Simulation summary

compound  case  functional  remark  result
bare NiAl(110) surface  surface Al atom (bonded to 6 Ni and 4 Al, and to Zn of the adsorbate; level with the adsorbate-free surface's top heavy atom) beside reacted ZnMe2 (split into CH3Zn (on Al and Ni) and CH3 (on Al and Ni)), adsorbed at a surface density of 1.08 × 10¹⁴ per cm²  PBEsol ΔSCF on r2SCAN+rVV10 geometries  its lab check passed, but had no case like this; other products may be lower  Al 2p3/2 CLS relative to the substrate component -0.06 eV
hydroxylated α-Al2O3(0001), with 15.3 bridging OH per nm²  Al atom (bonded to 3 F, and to O of the surface) of intact adsorbed AlF3, coverage 0.73 per nm²  HSE06 ΔSCF on r2SCAN+rVV10 geometries  its lab check passed, but had no case like this  Al 2p3/2 CLS relative to the substrate component 2.08 eV
α-cristobalite SiO2(101) with 4.9 single silanols per nm²  Al atom (bonded to 3 O, and to O of the surface) of intact adsorbed Al(OMe)3, coverage 0.61 per nm²  HSE06 ΔSCF on r2SCAN+rVV10 geometries  not checked against measurements  core-level Al 2p3/2 binding-energy shift (relative to Al bonded to 3 O in gaseous Al(OMe)3) -0.62 eV
Ru(0001) (clean surface)  Al atom (bonded to 2 C, and to 3 Ru of the surface) of intact adsorbed AlHMe2, adsorbed at a surface density of 0.99 × 10¹⁴ per cm²  PBEsol ΔSCF on r2SCAN+rVV10 geometries  not checked against measurements; at best metastable, as a reacted form is lower  core-level Al 2p3/2 binding-energy shift (relative to Al bonded to H and 2 C in gaseous AlHMe2, after adding the adsorbate-free surface's work function) -2.24 eV
bare RuAl(110) surface  surface Al atom (bonded to 6 Ru and 3 Al, and to N and C of the adsorbate; 0.3 Å below the adsorbate-free surface's top heavy atom) beside intact adsorbed pyridine, adsorbed at a surface density of 1.00 × 10¹⁴ per cm²  r2SCAN ΔSCF on r2SCAN+rVV10 geometries  its lab check passed, but had no case like this  Al 2p3/2 CLS relative to the substrate component 0.55 eV; initial-state component of the Al 2p3/2 binding energy shift with respect to the substrate line 0.61 eV; final-state (screening) contribution to the Al 2p3/2 binding energy shift from the substrate line -0.06 eV
bare AlN(10-10)  surface Al atom (bonded to 3 N, and to N of the adsorbate; 0.1 Å below the adsorbate-free surface's top heavy atom) beside intact adsorbed N2, coverage 1.08 per nm²  r2SCAN ΔSCF on r2SCAN+rVV10 geometries  its lab check passed, but had no case like this  Al 2p3/2 CLS relative to the substrate component 0.85 eV; initial-state component of the Al 2p3/2 binding energy shift with respect to the substrate line 0.61 eV; final-state (screening) contribution to the Al 2p3/2 binding energy shift from the substrate line 0.24 eV
bare W(110)  Al atom (in C4H10AlO; bonded to O and C, and to 2 W of the surface) of reacted AlMe2(OiPr) (split into C4H10AlO (on W) and CH3 (on W)), coverage 0.88 per nm²  RPBE ΔSCF on r2SCAN+rVV10 geometries  not checked against measurements; other products may be lower  core-level Al 2p3/2 binding-energy shift (relative to Al bonded to O and 2 C in gaseous AlMe2(OiPr), after adding the adsorbate-free surface's work function) -2.01 eV
gaseous methylaluminium (AlMe)  Al atom (bonded to C), in the isolated-molecule limit  r2SCAN ΔSCF on r2SCAN+rVV10 geometries  its lab check passed, but lacked some of these elements  Al 2p3/2 XPS peak shift in binding energy, referenced to Al with 3 bonded Cl neighbours in AlCl3 vapour -1.82 eV; initial-state term of ΔE_B(Al 2p3/2) relative to Al attached to 3 Cl in AlCl3 gas -2.39 eV; screening contribution to the Al 2p3/2 binding energy shift with respect to Al bound to 3 Cl atoms in gaseous AlCl3 0.57 eV
fluorinated MgO(111), with 13.1 bridging F per nm²  Al atom (bonded to 3 Cl, and to F of the surface) of intact adsorbed AlCl3, adsorbed at a surface density of 1.09 × 10¹⁴ per cm²  r2SCAN ΔSCF on r2SCAN+rVV10 geometries  not checked against measurements  Al 2p3/2 XPS peak shift in binding energy, referenced to Al with 3 bonded Cl neighbours in AlCl3 vapour -1.83 eV; initial-state term of ΔE_B(Al 2p3/2) relative to Al attached to 3 Cl in AlCl3 gas -1.11 eV; screening contribution to the Al 2p3/2 binding energy shift with respect to Al bound to 3 Cl atoms in gaseous AlCl3 -0.72 eV
Si(100)-(2×1), with one F on each dimer atom  Al atom (in AlCl2; bonded to 2 Cl, and to 2 F of the surface) of reacted AlCl3 (split into AlCl2F (with F from the slab, on F) and Cl (on Si)), coverage 0.85 per nm²  PBEsol ΔSCF on r2SCAN+rVV10 geometries  not checked against measurements; other products may be lower  Al 2p3/2 XPS peak shift in binding energy, referenced to Al with 3 bonded Cl neighbours in AlCl3 vapour -1.31 eV
clean (100) surface of germanium with p(2×2) ordering of buckled dimers  Al atom (in CH3AlCl; bonded to C and Cl, and to 2 Ge of the surface) of reacted AlMe2Cl (split into CH3AlCl (on Ge) and CH3 (on Ge)), adsorbed at a surface density of 0.78 × 10¹⁴ per cm²  PBEsol ΔSCF on r2SCAN+rVV10 geometries  not checked against measurements; other products may be lower  Al 2p3/2 core-level shift with respect to Al bound to 2 C and Cl in gaseous dimethylaluminum chloride -2.68 eV